{"formula": "Sn₂Zn₄Co₄SiGe", "sg": "Imm2", "xc": "PBEsol+DMFT", "theoretical band gap [eV]": 0.00}
{"formula": "VTaO4", "sg": "P2/c", "xc": "HSE06", "theoretical E_gap (HOMO-LUMO) [eV]": 2.545, "maximum local spin moment [μB]": 1.658}
{"formula": "BaPb3", "sg": "R-3m", "case": "(0001) surface, 5.7 Å film", "xc": "LDA", "electron work function [eV]": 2.99}
{"formula": "Ga₃AuLa₃Ge₂", "sg": "P6̄2m", "case": "(101̄0) surface, 12.6 Å film", "xc": "vdW-DF2", "theoretical band gap [eV]": 0.00}
{"formula": "Zn₄Pd₂Ba₃", "sg": "C2/m", "xc": "PBEsol", "θD^el [K]": 159.1}
{"formula": "ZnNb₃", "sg": "Pm3̄n", "case": "point defect Hg_Zn, 1 in 8", "xc": "PET-MAD-S 1.6 (machine-learned potential)", "ΔE_sub [eV]": 0.54}
{"formula": "Hf2TiIrO8", "sg": "Cmm2", "case": "(100) surface, 10.0 Å film", "xc": "HISS", "theoretical band gap [eV]": 0.00}
{"formula": "Ni₂Co₅Rh", "sg": "Pmmn", "case": "point defect Co_Ni (q = 0), 32-atom cell", "xc": "r²SCAN", "electronic DOS in a window of about ±0.4 eV centered on the Fermi energy [states/eV per atom]": 0.739, "spin polarization around the Fermi energy [%]": -66.03, "total spin moment ms of the cell [μB]": 47.42, "maximum local spin moment [μB]": 2.022}
{"formula": "Ba₃Si₂GeO₉", "sg": "R3̄m", "xc": "SCAN+rVV10", "enthalpy of formation [eV/atom]": -2.89}
{"formula": "Sc₄C₂F", "sg": "R3̄m", "case": "point defect V_C (q = 0), 28-atom cell, from the pure elements", "xc": "PBEsol", "E_f [eV]": 2.16}
{"formula": "AuO", "sg": "P21/c", "case": "(110) surface, 14.0 Å film", "xc": "r2SCAN+D3(BJ)", "electron work function [eV]": 6.41}
{"formula": "β-OsP₄", "xc": "LDA", "remark": "doubtful: it includes the strain energy of another functional's geometry", "enthalpy of formation [eV/atom]": -0.46}
{"formula": "GaFe₃Ta₂", "sg": "P6₃/mmc", "case": "(101̄0) surface, 8.3 Å film", "xc": "r²SCAN", "mean nearest-neighbour (NN) spacing [Å]": 2.503, "slab thickness between the outermost nuclei [Å]": 7.282, "shortest nearest-neighbor distance [Å]": 2.226}
{"formula": "CdMgRb₂F₆", "sg": "P4/mmm", "case": "point defect Al_Cd, 1 in 4", "xc": "PBEsol", "ΔE_sub [eV]": -2.61}
{"formula": "Y₄LaSe₅", "sg": "R3̄m", "case": "(112̄0) surface, 6.1 Å film", "xc": "HSE06", "theoretical band gap [eV]": 0.00}
{"formula": "ScLuCF₂", "sg": "C2/m", "xc": "PBEsol", "enthalpy of formation [eV/atom]": -2.45}